Calculated properties

CdZnAs4 (P4_1) was studied in r²SCAN+rVV10, where its ΔH_f equals -0.14 eV per atom.

InMoS3 (P312) was studied in DFT-HSE06, where its computed E_gap equals 1.27 eV.